First-principles data

HSE06@PBE predicts that the As$_2$Ga$_3$Sb (100) surface [Imm2] (film thickness 8.2 Å) has a computed electronic band gap of 1.44 eV. DFT (r2SCAN) predicts that the fluorite-type CoSi$_2$ (111) surface [Fm$\bar{3}$m] (film thickness 18.4 Å) has a density of states within about 0.2 eV of the Fermi energy of 0.453 states/eV per atom. DFT (PBEsol) predicts that a neutral Ti vacancy (site 2 of 4) in Ti2SiGe [P21/m] (32-atom cell) has a density of states within about 0.4 eV of the Fermi energy of 0.511 states/eV per atom. PBE+D3(BJ) gives the GaInN$_2$ (100) surface [Pmn2$_1$] (film thickness 6.8 Å) (remark: doubtful: it includes the strain energy of another functional's geometry) a surface formation energy of 1.55 J/m^2. MS2 gives AlAsGaIn$_2$P$_3$ [Cm] (remark: doubtful: it includes the strain energy of another functional's geometry) a formation energy from the elements of -0.38 eV atom⁻¹. DFT (r2SCAN) predicts that the (100) surface of LaNi2Ge2 [I4/mmm] (8.3 Å film) has a surface formation energy of 1.33 J/m^2. DFT (PBE) gives a neutral C interstitial in SnSi4C5 [R3m] (30-atom cell) a total spin magnetic moment of the cell of 2 μB and a maximum site-projected spin moment of 0.357 μB. DFT (PBE) gives Fe incorporated on the Ti sublattice (FeTi) in N$_2$TiZr [R$\bar{3}$m] (1 in every 7 substituted) an a-axis lattice constant of 3.155 angstrom, a c of 15.19 angstrom, a mean dopant–neighbour distance over the 6 closest atoms of 2.246 angstrom and a relative variation of the volume per atom of 0.185 %. DFT (PBE) predicts that a neutral Rb-site vacancy (VRb) in LaO$_2$Rb [R$\bar{3}$m] (28-atom supercell) has an average outward displacement of the defect's nearest neighbors of 0.103 angstrom and a maximum host-atom displacement of 0.105 angstrom. DFT (PBE) predicts that the N$_4$O$_3$Si$_3$Y$_2$ melilite (100) surface (film thickness 11.5 Å) has an average nearest-neighbor distance of 1.761 angstrom, a slab thickness between the outermost nuclei of 10.25 angstrom and a shortest nearest-neighbor distance of 1.587 angstrom. DFT (r2SCAN) gives Pb incorporated on the Ti sublattice (PbTi) (site 2 of 2) in N$_5$Ti$_4$Zr [C2/m] (1 in every 12 substituted) a density of states within about 0.4 eV of the Fermi energy of 0.384 states/eV per atom. DFT (PBE) gives the (010) surface of MgZn2O3 [Imm2] (19.6 Å film) an E$_{vac}$ − E$_{CBM}$ of 4.58 eV. r2SCAN+D3(BJ) gives the chalcopyrite AlCuS$_2$ (110) surface (film thickness 3.8 Å) an E$_{vac}$ − E$_{CBM}$ of 3.10 eV. AM05 predicts that the O$_2$Si (110) surface [I$\bar{4}$] (film thickness 18.8 Å) has an E$_{vac}$ − E$_{CBM}$ of 4.19 eV. In the lab, O2Si (amorphous) shows an electron affinity of 0.9 eV (298 K). HSE03 gives the NbO$_5$V (010) surface [Cm] (film thickness 9.2 Å) a computed E$_g$ (direct) of 3.053 eV. PBE0 predicts that a sheet of tolbachite (CuCl2) [C2/m] (1 layer) has a computed electronic band gap of 3.28 eV. DFT (PBEsol) gives Pt incorporated on the Ni sublattice (PtNi) in HfNi$_2$Si$_2$ [I4/mmm] (1 in every 10 substituted) an a-axis lattice constant of 3.733 angstrom, a c of 9.671 angstrom, a mean dopant–neighbour distance over the 4 closest atoms of 2.358 angstrom and a relative variation of the volume per atom of 1.935 %. DFT (PBE) gives the HfNiSi$_2$ (100) surface [Pmn2$_1$] (film thickness 7.7 Å) a workfunction of 4.14 eV. DFT (r2SCAN) predicts that the CdClHO (11$\bar{2}$0) surface [P6$_3$mc] (film thickness 7.3 Å) has an IP of 7.44 eV. DFT (PBEsol) gives Zn4Sn3GeO12 [Cm] (remark: doubtful: it includes the strain energy of another functional's geometry) a mixing enthalpy with respect to Ibam ZnGeO$_3$ and Ibam ZnSnO$_3$ of 1.699 meV atom⁻¹. PET-OMAD-S (machine-learned potential) predicts that Ga$_2$N$_5$Sc$_3$ [I4/mmm] has an average volume per atom of 10.6 Å³/atom. PET-OMAD-S+D3(BJ) (machine-learned potential) gives Ga$_5$In$_3$Se$_8$ [Cm] a softest optical mode frequency at q = 0 (negative if unstable) of 37.86 cm⁻¹. DFT (r2SCAN) gives a (111) film of Ni3Fe (about 8 Å thick, with Pt for the outermost Ni) a workfunction of 5.28 eV. DFT (PBEsol) predicts that P incorporated on the S sublattice (PS) in CrCsS$_2$ [R$\bar{3}$m] (1 in every 14 substituted) has a computed electronic gap between occupied and empty levels of 0.269 eV.